Formula	Method	Remark	Result
copper(111) on top of niobium pentoxide (110) (B-type pentoxide structure)	r²SCAN+rVV10	this method failed a lab check: a work of adhesion's change between two substrates	work of separation (WoS) 0.960 J/m²; interfacial work of adhesion (bounded above by 2γ of the metal) 0.963 J/m²; θ_c 119 deg
P-3m1 magnesium bromide (0001) on top of P6₃/mmc InGaO₃(0001)	r²SCAN+rVV10	-	work of interfacial separation 0.190 J/m²; minimum atom–atom distance between film and substrate 3.26 Å; interface dipole barrier -0.166 eV
P2₁2₁2 Pd₇Se₄(010) on top of Pnma titanium monosilicide (110)	r²SCAN+rVV10	-	work of interfacial separation 2.61 J/m²; minimum atom–atom distance between film and substrate 2.27 Å; V_CPD 1.03 eV
Fm-3m silver(100) on top of F-43m zinc telluride (100)	r²SCAN+rVV10	this method failed a lab check: work of separation	work of interfacial separation 0.915 J/m²
P-4m2 Si3Ge(210) [diamond structure (310)] on P21/c As2S3(010)	r²SCAN+rVV10	-	work of interfacial separation 0.966 J/m²; minimum atom–atom distance between film and substrate 2.14 Å; interface dipole barrier 0.0129 eV
R-3m Ba₃As₂O₈(01-15) on top of R-3m strontium orthovanadate (01-15), lattice match 2	r²SCAN+rVV10	-	work of interfacial separation 1.66 J/m²; minimum atom–atom distance between film and substrate 2.47 Å; interface dipole barrier -0.270 eV
Fddd silver sulfate (111) on top of I4₁/amd zirconium silicate (110)	r²SCAN+rVV10	-	work of interfacial separation 0.901 J/m²; minimum atom–atom distance between film and substrate 2.14 Å; interface dipole barrier -1.42 eV
P2₁2₁2₁ barium metasilicate (001) on top of P4₂/mnm titanium dioxide (110), lattice match 2	r²SCAN+rVV10	-	work of interfacial separation 0.836 J/m²; minimum atom–atom distance between film and substrate 1.90 Å; interface dipole barrier -2.47 eV
P-3m1 lanthanum oxide (01-11) on top of P-3m1 SrZn₂P₂(0001), lattice match 2	r²SCAN+rVV10	-	work of interfacial separation 1.10 J/m²; minimum atom–atom distance between film and substrate 2.02 Å; interface dipole barrier -2.31 eV
Fm-3m magnesium germanide (110) on top of Pa-3 MgSe₂(100)	r²SCAN+rVV10	-	work of interfacial separation 1.86 J/m²; minimum atom–atom distance between film and substrate 2.55 Å; interface dipole barrier -0.0665 eV
Pmmn TaNi₃(100) on top of P6₃/mmc cadmium(0001)	r²SCAN+rVV10	-	work of interfacial separation 2.41 J/m²; minimum atom–atom distance between film and substrate 2.52 Å; V_CPD 1.03 eV
R-3m RbTmO₂(10-14) on top of I-42d CaGeN₂(110)	r²SCAN+rVV10	-	work of interfacial separation 1.49 J/m²; minimum atom–atom distance between film and substrate 1.90 Å; interface dipole barrier -1.73 eV